{"formula": "AlGa3N3P", "sg": "Pm", "xc": "DFT (PBEsol)", "formation energy referenced to the Pm phases of Al4N3P and Ga4N3P [meV atom⁻¹]": 30.55}